crystal  case  theory  remark  result
Si3N4(0001) (β phase) covered by NH2 at 6.0 per nm² and NH at 6.0 per nm²  etch step (*N)2SiF2 + Cl2(g) → (*N)SiClF2 + *NCl (Cl2 breaking the Si-N back bond; once the site has reacted with 1 HF; the site also has a dative bond to *NH2), cell area 1.50 nm²  r²SCAN+rVV10  this method missed its lab check on barriers; a higher saddle may lie on the way; a lower path may exist  intrinsic barrier from the adsorbed state 1.46 eV; transition-state energy relative to the separated reactants 0.86 eV; reverse barrier height referenced to an intermediate 1.05 eV; maximum energy climb along the reaction path, from any state to a later one 1.46 eV
fully H-covered 4H-SiC(0001) with one adatom on each top Si site  reaction RuO4 → RuO3(H)* + O(H)* (in which its Ru-O bond parts, with what it took from the surface in brackets), supercell area of 0.98 nm²  optB88-vdW//r²SCAN+rVV10  r2SCAN+rVV10 missed its lab check on barriers; on the hexagonally stacked one of this polytype's two terraces  transition-state energy relative to the adsorbed state 0.49 eV; transition-state energy relative to the separated reactants 0.16 eV; largest E_a from a path minimum 1.78 eV
Hf2Si2O5N2 in the amorphous state  reaction Si-N + H2O → Si-OH + H-N of one molecule with one Si-N bond, site-averaged over 3 representative bonds  rev-vdW-DF2 on r²SCAN+rVV10 geometries  barely checked against measurements; a learned potential made the glass; probably about 0.2 eV too low, to judge by coupled cluster on molecules; the search is unsure in glasses with a metal; many such bonds gave no path; at some sites the attacked bond doesn't fully break; includes the molecule's move from another atom, where it may react more easily; at some sites a higher saddle may lie on the way  transition-state energy above the molecule's lowest state beside the bond 2.55 eV
2×1 reconstruction of the clean Si(001) surface  reaction Si2H6(g) → Si2H5* + H* (dissociative adsorption; Si2H5 goes to the Sb atom and H to the Si atom) at the two atoms of one dimer (bare Si and bare Sb), surface supercell of 2.36 nm²  rev-vdW-DF2//r²SCAN+rVV10  r2SCAN+rVV10 missed its lab check on barriers; the saddle covers only part of the step  forward reaction barrier from the adsorbed state 0.31 eV; transition-state energy relative to the separated reactants -0.29 eV
bare Ru(0001)  reaction C4H9S* + H2O → BuSH + OH* at a full inhibitor layer of butanethiol (bound by BuSH → C4H9S* + ½ H2; 5.7 per nm²), 1.57 nm² cell  RPBE//r²SCAN+rVV10  r2SCAN+rVV10 missed its lab check on layers' densities and losses; a higher saddle may lie on the way  transition-state energy relative to the adsorbed state 0.90 eV; transition-state energy relative to the separated reactants 1.78 eV
Ge(100)-(2×1):H with one H per dimer atom  etch step (*Ge)2(*GeH)GeH + H2O(g) + H2O(g) → (*Ge)2GeH(OH) + *GeH2 + H2O(g) (H2O breaking the Ge-Ge dimer bond, with a second H2O as the proton's relay), in-plane cell area of 1.28 nm²  RPBE//r²SCAN+rVV10  r2SCAN+rVV10 missed its lab check on barriers  ΔE‡ relative to the adsorbed reactants 1.11 eV; transition-state energy relative to the separated reactants 1.12 eV; E_a,rev (from adsorbed products) 0.69 eV; overall reaction barrier, taken as the greatest climb from any state to a later one on the energy profile including desorption 1.20 eV
O-precovered W(110) (θ = 0.5 ML, threefold hollows, 2×1 structure)  reaction HfCp(NMe2)3 → C11H22HfN3* + H* (by C-H scission, on the surface's metal atoms; HfCp(NMe2)3 = (cyclopentadienyl)tris(dimethylamido)hafnium), supercell area of 1.13 nm²  optB88-vdW//r²SCAN+rVV10  r2SCAN+rVV10 missed its lab check on barriers; crowded by its periodic images  transition-state energy relative to the adsorbed state 1.07 eV; transition-state energy relative to the separated reactants -0.69 eV
bare iridium(111)  reaction Ru(tmm)(CO)3 → Ru(tmm)(CO)2* + CO* (Ru(tmm)(CO)3 = tricarbonyl(trimethylenemethane)ruthenium), supercell area of 1.02 nm²  optB88-vdW//r²SCAN+rVV10  r2SCAN+rVV10 missed its lab check on barriers; the adsorbed molecule has a nearly broken bond  transition-state energy relative to the adsorbed state 0.49 eV
hydroxylated m-ZrO2(-111) with 4.5 bridging OH groups per nm²  reaction O-H* + O-Zr(NEtMe)3* → (O)2Zr(NEtMe)2* + HNEtMe (later ligand exchange; following O-H* + Zr(NEtMe)4 → O-Zr(NEtMe)3* + HNEtMe; the grafted Zr is bonded to two O of the surface), surface supercell of 1.33 nm²  ωB97M-V//r²SCAN+rVV10  r2SCAN+rVV10 missed its lab check on barriers  E_a 1.36 eV; E_a,rev (from adsorbed products) 0.63 eV
α-cristobalite SiO2(101) with single silanols (one OH per surface Si) at 4.9 per nm²  reaction O-HfI3* + NH3 → O-HfI2(NH2)* + HI (co-reactant's ligand exchange; following O-H* + HfI4 → O-HfI3* + HI; the grafted Hf is bonded to one O and one OH of the surface), surface supercell of 1.63 nm²  rev-vdW-DF2//r²SCAN+rVV10  r2SCAN+rVV10 missed its lab check on barriers; a lower path may exist  forward reaction barrier from the adsorbed state 1.68 eV; transition-state energy relative to the separated reactants 0.56 eV; E_a,rev (from adsorbed products) 0.32 eV; energetic span of the reaction path, desorption included (largest rise from any state to a later one) 1.89 eV
amorphous HfO2 with 6.7 OH per nm²  reaction O-H* + Hf(MeCp)2Me2 → O-Hf(MeCp)2Me* + CH4 (Hf(MeCp)2Me2 = dimethylbis(methylcyclopentadienyl)hafnium) at a full inhibitor layer of bis(dimethylamino)dimethylsilane (bound by SiMe2(NMe2)2 + H* → SiC4H12N* + C2H7N; 1.7 per nm²), 1.19 nm² cell  HSE06-D3(BJ)//r²SCAN+rVV10  not checked against measurements; crowded by its periodic images; one patch of a glass that a learned potential made  transition-state energy relative to the adsorbed state 1.78 eV
otherwise Cl-passivated Si(001)-2×1 surface  reaction SiH2(g) → SiH2* (addition to dangling bonds; the Si atom bridges the two sites) at the two atoms of one dimer (bare Si and bare Si), surface supercell of 2.36 nm²  r²SCAN+rVV10  this method missed its lab check on barriers; no saddle was found  forward barrier from the beginning of the reaction path 0.00 eV
amorphous MoO3 with 4.1 OH/nm² (model of the native oxide on Mo)  reaction [C2H3O2]* + Hf(NMe2)4 → NMe2* + [C2H3O2]Hf(NMe2)3* (Hf(NMe2)4 = tetrakis(dimethylamido)hafnium) at a full inhibitor layer of acetic acid (bound by AcOH + OH* → C2H3O2* + H2O; 4.1 per nm²), supercell area of 1.46 nm²  optB88-vdW//r²SCAN+rVV10  not checked against measurements; a lower path may exist; from a constrained structure, not a true saddle; includes a rearrangement of the surface; one patch of a glass that a learned potential made; the reference layer relaxed to a lower form  transition-state energy relative to the adsorbed state 0.19 eV
Si0.5Ge0.5(100) surface with OH on the Si atom and H on the Ge atom of every dimer, on alternating sides of the dimer row  etch step (*Ge)(*GeH)(*Si)Si(OH) + HBr(g) → (*Ge)(*GeH)SiBr(OH) + *SiH (HBr breaking the Si-Si back bond), initial d(Si–O) = 1.66 Å, d(Si–Si) = 2.36 Å, d(Si–Ge) = 2.40 and 2.47 Å at the reacting Si, 2.36 Å bond cleaved, 1.22 nm² supercell  r²SCAN+rVV10  this method missed its lab check on barriers; a lower path may exist; one random arrangement of the alloy; other bonds change too  ΔE‡ relative to the adsorbed reactants 1.15 eV; transition-state energy relative to the separated reactants 0.69 eV; ΔE‡_rev 1.36 eV
bare molybdenum(110)  reaction iPrOH → OiPr* + H* (by O-H scission; iPrOH = isopropanol), supercell area of 1.12 nm²  r²SCAN+rVV10  this method missed its lab check on barriers  transition-state energy relative to the adsorbed state 0.30 eV; transition-state energy relative to the separated reactants -0.91 eV
hydrogenated a-SiC containing 42 atom % H (Si40C44H60 supercell)  reaction Si-H + NH3 → Si-NH2 + H2 of one molecule with one Si-H bond, scissile bond 1.5 Å, one site picked for low product energy, Si reaction center bound to 1 H and 3 C, departing H bound to 1 Si  r²SCAN on r²SCAN+rVV10 geometries  barely checked against measurements; the glass is a bond-switching model; other bonds change too; probably about 0.2 eV too low, to judge by coupled cluster on molecules; includes the molecule's move from another atom, where it may react more easily  transition-state energy above the molecule's lowest state beside the bond 1.11 eV